Calculated properties

The (11-20) surface of RuCo2Ni (R3m) (3.8 Å film) was studied in DFT-HSE06, where its computed band gap equals 0.00 eV.